First-principles data

Crystal  Case  Theory  Remark  Mean length of the stretching bonds [Å]
SiO2(101) (α-cristobalite, 4.9 single silanols/nm²)  band of the Hf-O stretch of O bonded to B and Hf (one mode per cell) at the reacting site after the step B-O-H* + HfCl4 → B-O-HfCl3* + HCl (earlier: BCl3 binds at O-H and loses Cl as HCl, then H2O replaces the grafted group's Cl with OH, releasing HCl (twice)), cell covering 1.6 square nanometres  rev-vdW-DF2  the product may have lower forms  2.068